Calculated properties

Y<sub>3</sub>Rh<sub>2</sub>Si<sub>3</sub> (Cmcm, orthorhombic) was studied in DFT-r2SCAN, where its single-crystal elastic constant C11 equals 209 GPa, its single-crystal elastic constant C12 equals 87.6 GPa, its single-crystal elastic constant C13 equals 72.6 GPa, its single-crystal elastic constant C22 equals 182 GPa, its single-crystal elastic constant C23 equals 63.6 GPa and its single-crystal elastic constant C33 equals 202 GPa.

Within DFT-HSE06, TaVO<sub>4</sub> (C2/m, monoclinic) is found to have a largest unsigned sphere-projected magnetic moment among vanadium sites of 1.48 μ_B.

Mg<sub>3</sub>Pd<sub>2</sub>Au<sub>2</sub> (C2/m, monoclinic) was studied in DFT-r2SCAN, where its volume-normalised absorption cross-section of a small spherical particle in water over 400–700 nm equals 24 μm²/μm³ and its volume-normalised absorption cross-section of a small spherical particle in water over 700–1350 nm equals 3.3 μm²/μm³.

Within r²SCAN+rVV10, Mo<sub>3</sub>Te<sub>2</sub>S<sub>4</sub> (P3m1, trigonal) is found to have a DOS at E<sub>F</sub> with SOC of 0.09 per eV per atom.

Within DFT-r2SCAN, TiV<sub>2</sub>Au (P4<sub>2</sub>/mmc, tetragonal) is found to have a magnitude of the V spin magnetic moment with spin-orbit coupling of 1.40 μ_B.

Within r²SCAN+U+rVV10, CrSbBr6 (C2) is found to have an average Bader volume of Cr of 10.2 Å^3, an average Bader volume of Sb of 20.3 Å^3 and an average Bader volume of Br of 35.3 Å^3.

Within DFT-r2SCAN, NiRh<sub>3</sub> (P4/mmm, tetragonal) is found to have an unscreened free-electron (Drude) plasma energy of 6.38 eV, a minimum unscreened plasma energy over polarizations of 5.07 eV, an energy of the lowest plasmon mode of 8.81 eV, a −ε<sub>1</sub>/ε<sub>2</sub> at 633 nm of 1.0, a solar absorptance α<sub>s</sub> (opaque) of 19 % and a light transmittance τ<sub>v</sub> of a 10 nm layer of 11 %.

Ho6BiO12 (R-3) was studied in DFT-r2SCAN, where its NN Bi–O separation equals 2.10 Å and its NN Ho–O separation equals 2.21 Å.

Within r²SCAN+rVV10, CsRb<sub>2</sub>Pa<sub>3</sub>S<sub>8</sub> (Cm, monoclinic) is found to have an occupation n_5p per Cs atom of 6.0, a cesium 5p band centre (filled states only, Fermi level at zero) of -9.49 eV, an occupation n_4p per Rb atom of 6.0, a rubidium 4p band centre (filled states only, Fermi level at zero) of -12.01 eV, an occupation n_6d per Pa atom of 2.5 and an occupation n_5f per Pa atom of 1.7.

Within DFT-r2SCAN, ytterbium oxyselenide (P-3m1, trigonal) is found to have an electronic DOS at the Fermi energy of 0.94 per eV per atom.

SrCaSn(PO4)2 (P21/m) was studied in DFT-r2SCAN, where its single-crystal elastic constant C46 equals -0.5 GPa.

Within r²SCAN+rVV10, AuSCl<sub>5</sub> (P2<sub>1</sub>/c, monoclinic) is found to have a distance to the convex hull of 0.0 meV/atom, a cohesive energy (E<sub>coh</sub>) of 2.35 eV/atom, a ρ of 3.63 g/cc and a ΔH<sub>f</sub> (incl. SOC) of -0.434 eV/atom.